Within AM05, a neutral oxygen monovacancy (site 3 of 5) in ScAgH₄Cr₂O₁₀ (space group P1̄) (36-atom cell) is found to have a total spin moment per cell of 2 μB. A neutral tellurium interstitial in Mo₃S₃Se₂Te (space group P3m1) (36-atom cell) was studied in rVV10 (remark: doubtful), where its total spin moment per cell equals 0.124 μB and its maximum local spin moment equals 0.036 μB. Within optB86b-vdW, substitutional silicon on the oxygen site (site 1 of 2) in hexagonal WO₃ (space group P6/mmm) (11.1% Si) (remark: doubtful: the moment doesn't fit the electron count, so bands are partly filled on this k-mesh) is found to have a total spin moment per cell of 0.640 μB and a maximum local spin moment of 0.327 μB. Substitutional gallium on the silicon site in Cs₂SiH₆ (space group Fm3̄m) (1 in 8) was studied in LDA, where its total spin moment per cell equals 1 μB and its maximum local spin moment equals 0.059 μB. A neutral F vacancy in BaRuO4F (space group C2/m) (28-atom cell) was studied in PBEsol (remark: doubtful: the cell isn't fully relaxed), where its total spin moment per cell equals 5 μB and its maximum local spin moment equals 0.526 μB. Within SCAN+rVV10, a neutral gallium monovacancy in BaGa₂B₂O₇ (space group Cmcm) (24-atom cell) is found to have a total spin moment per cell of 3 μB and a maximum local spin moment of 0.655 μB. Substitutional tungsten on the antimony site in tetradymite-type Sb₂SeTe₂ (1 in 14) was studied in rVV10 (remark: doubtful: the moment doesn't fit the electron count, so bands are partly filled on this k-mesh), where its total spin moment per cell equals 2.75 μB and its maximum local spin moment equals 1.586 μB. Within r2SCAN+D4, Li substituting for Cu (site 1 of 2) in BaCu3O4 (space group Cmmm) (8.33% Li) is found to have a total spin moment per cell of 4 μB and a maximum local spin moment of 0.538 μB. A neutral phosphorus-on-lithium antisite defect in LiFePO₄ (space group Cmcm) (28-atom cell) was studied in PBEsol, where its total spin moment per cell equals 16 μB and its maximum local spin moment equals 3.464 μB. Substitutional germanium on the phosphorus site (site 2 of 2) in LiTiP₂O₇ (space group P2₁) (1 in 8) was studied in PBEsol, where its total spin moment per cell equals 3 μB and its maximum local spin moment equals 0.643 μB. Within LDA, substitutional zirconium on the cadmium site in chalcopyrite CdSiAs₂ (space group I4̄2d) (1 in 8) (remark: doubtful: the moment doesn't fit the electron count, so bands are partly filled on this k-mesh) is found to have a total spin moment per cell of 1.84 μB and a maximum local spin moment of 0.643 μB. Substitutional iodine on the sulfur site (site 3 of 3) in wurtzite-stannite Cu₂ZnSnS₄ (1 in 16) was studied in LDA (remark: doubtful), where its total spin moment per cell equals 0.000 μB and its maximum local spin moment equals 0.000 μB. Substitutional yttrium on the tantalum site in Ta₂O₅ (space group Pmmn) (12.5% Y) was studied in r²SCAN (remark: doubtful: the moment doesn't fit the electron count, so bands are partly filled on this k-mesh), where its total spin moment per cell equals 0.625 μB and its maximum local spin moment equals 0.706 μB. Within r2SCAN+rVV10, substitutional cadmium on the gallium site in ScZnGaO₄ (space group Imma) (1 in 4) is found to have a total spin moment per cell of 1 μB and a maximum local spin moment of 0.161 μB. A neutral Cu interstitial in UO2 (space group Fm-3m) (24-atom cell) was studied in r²SCAN, where its total spin moment per cell equals 15 μB and its maximum local spin moment equals 1.965 μB. Within LDA, a neutral indium monovacancy (next to 1 In and 3 Se) in In₂SeS (space group P3̄m1) (32-atom cell) (remark: doubtful) is found to have a total spin moment per cell of 0.000 μB and a maximum local spin moment of 0.000 μB. Within PBEsol, P substituting for O (4-fold site) in LiScSi2O6 (space group C2/c) (1 in 24) is found to have a total spin moment per cell of 1 μB and a maximum local spin moment of 0.352 μB. A neutral hydrogen interstitial in elpasolite Cs₂NaBiF₆ (30-atom cell) was studied in r²SCAN, where its total spin moment per cell equals 0.997 μB and its maximum local spin moment equals 0.396 μB. Within optB88-vdW, substitutional aluminum on the titanium site in TiS₃ (space group P2₁/m) (1 in 8) (remark: doubtful) is found to have a total spin moment per cell of 0.001 μB and a maximum local spin moment of 0.000 μB. Se substituting for O (site 1 of 2) in Rh2O3(II)-type Fe2O3 (space group Pbcn) (1 in 24) was studied in r2SCAN+rVV10 (remark: doubtful: the run may have ended in a false, metastable or unconverged electronic or spin state), where its total spin moment per cell equals 76 μB. Within LDA+U, substitutional selenium on the fluorine site in SrCuSF (space group P4/nmm) (1 in 8) (remark: doubtful) is found to have a total spin moment per cell of 0.000 μB and a maximum local spin moment of 0.000 μB. Substitutional sodium on the strontium site in LiSr₃IrO₆ (space group R3̄c) (1 in 12) was studied in r²SCAN, where its total spin moment per cell equals 9 μB and its maximum local spin moment equals 1.091 μB. A neutral niobium monovacancy in LaGe₂NbO₈ (space group I4̄) (60-atom cell) was studied in PBEsol, where its total spin moment per cell equals 3 μB and its maximum local spin moment equals 0.389 μB. Within r2SCAN+rVV10, In substituting for Hf (site 2 of 4) in Hf4SnS3Se7 (space group P3m1) (1 in 12) (remark: doubtful) is found to have a total spin moment per cell of 0.242 μB and a maximum local spin moment of 0.049 μB. Within PBEsol, substitutional bismuth on the zirconium site in BaZrO₃ (space group I4/mcm) (1 in 8) (remark: doubtful) is found to have a total spin moment per cell of 0.110 μB and a maximum local spin moment of 0.018 μB. Within PBEsol, substitutional carbon on the nitrogen site (site 2 of 2) in In₆N₂P₃As (space group P3m1) (1 in 8) (remark: doubtful: the moment doesn't fit the electron count, so bands are partly filled on this k-mesh) is found to have a total spin moment per cell of 0.509 μB and a maximum local spin moment of 0.065 μB. Within N12, a neutral Te vacancy (3-fold site) in Ba2NiTe4O10Cl2 (space group P-1) (38-atom cell) is found to have a total spin moment per cell of 2 μB and a maximum local spin moment of 0.671 μB. Within PBEsol, O substituting for N (site 1 of 3) in NaC4N3 (space group P-1) (1 in 18) is found to have a total spin moment per cell of 1 μB and a maximum local spin moment of 0.187 μB. Substitutional scandium on the copper site in CuSiO₃ (space group Pmma) (25% Sc) was studied in optB86b-vdW (remark: not the ground state; doubtful: the cell isn't fully relaxed), where its total spin moment per cell equals 2 μB and its maximum local spin moment equals 0.571 μB. Substitutional zirconium on the zinc site in ZnAl₂O₄ spinel (1 in 8) was studied in r²SCAN (remark: doubtful: the moment doesn't fit the electron count, so bands are partly filled on this k-mesh), where its total spin moment per cell equals 1.832 μB and its maximum local spin moment equals 0.786 μB. Within PBEsol, substitutional niobium on the silicon site in α-quartz SiO₂ (1 in 9) is found to have a total spin moment per cell of 1 μB. Substitutional calcium on the sodium site in CsNaPH (space group P3m1) (1 in 9) was studied in PBEsol+D3(BJ), where its total spin moment per cell equals 0.926 μB and its maximum local spin moment equals 0.265 μB.